First-principles data

At the LAK on r²SCAN geometries level, an H atom (neighbours Zn at 1.54 Å (which has 3 O); nearest O at 2.44 and 2.61 Å) at an O vacancy holding one H (charge -1; as H on metal; the missing O was bonded to 2 In and 2 Zn; nearest metals In at 1.7 Å, Zn at 1.8 Å, In at 2.1 Å, Zn at 2.3 Å and Ga at 3.4 Å) in amorphous InGaZnO4 of low density (5.24 g/cm³) (remark: such values missed their lab check, which had only other elements; a learned potential made the glass; it may ionize in a larger cell; metals trap two of the electrons, and in HSE06 such forms are almost never as stable as charge +1) shows a C_Q (e²qQ/h) of ²H of 0.075 MHz and a η_Q of 0.04.
At the PBEsol level, the band of the O-H stretch of hydrogen-bonded OH bonded to Si (the 3rd highest in wavenumber of 3 such; one mode per cell) at the reacting site after the step O-H* + Si(nPr)(OMe)3 → O-Si(nPr)(OMe)2* + MeOH on low-cristobalite SiO2(101) (single-silanol coverage: 4.9 nm⁻²) (lateral cell size 1.6 nm²) (remark: such values missed their lab check in r2SCAN+rVV10; the product may have lower forms) shows a harmonic frequency of 3063 cm-1.